First-principles data

The etch step (*C)3SiF + HF(g) → (*C)2SiF2 + *CH (HF breaking the Si-C back bond) on 4H-SiC(0001), with one H on each top Si atom (0.98 nm² cell) was studied in HSE06-D3(BJ)//r2SCAN+rVV10 with a ωB97M-V cluster correction (remark: r2SCAN+rVV10 missed its lab check on barriers; on the hexagonally stacked one of this polytype's two terraces), where its E_act (adsorbed reactants → TS) equals 2.66 eV, its TS energy relative to isolated reactants equals 2.43 eV and its back-reaction barrier equals 1.62 eV.
Within r2SCAN+rVV10, the reaction O-H* + ZrCl4 → O-ZrCl3* + HCl (first ligand exchange) on amorphous HfO2 with 6.7 OH per nm² (1.19 nm² cell) (remark: one patch of a glass that a learned potential made; the saddle may be that of another motion) is found to have a QTAIM (Bader) charge of the reacting O atom at the transition state of -1.23 e, a QTAIM (Bader) charge of the reacting H atom at the transition state of 0.35 e, a QTAIM (Bader) charge of the reacting Zr atom at the transition state of 2.48 e and a QTAIM (Bader) charge of the reacting Cl atom at the transition state of -0.36 e.
Within LAK on r2SCAN geometries, a Zn atom (bonded to 3 O and 1 H; to 4 O without the defect; 2.25 Å from the defect) at an O vacancy holding two H (charge 0; as two H on metals; the missing O was bonded to 2 In, 1 Ga and 1 Zn; nearest metals In at 1.8 Å, Ga at 2.1 Å, Zn at 2.4 Å, In at 2.4 Å and In at 3.4 Å) in In-Ga-Zn oxide (amorphous, 2:3:1 metal atomic ratio) (remark: such values missed their lab check; a learned potential made the glass) is found to have a ⁶⁷Zn NMR quadrupolar coupling parameter C_Q of 44.5 MHz.
A Si dangling bond (backed by two Si and one Ge, a model of the Pb1 centre) near the interface of SiO2/Si0.75Ge0.25(001) strained to Si (1.0 Å into the Si0.75Ge0.25 from interface 1, total charge +1, reaction: Si-H + H in a bond of the channel → bare Si + H2) was studied in r2SCAN + harmonic transition-state theory (remark: one path at one site in one model; an end point may not be fully relaxed; the reactants have a lower arrangement; only H's modes are counted; no tunnelling; the same calculation in HSE06 missed its lab check), where its deuterium kinetic isotope effect (k_H/k_D) on the forward rate constant at 125 °C equals 2.0 and its deuterium kinetic isotope effect (k_H/k_D) on the forward rate constant at 400 °C equals 1.7.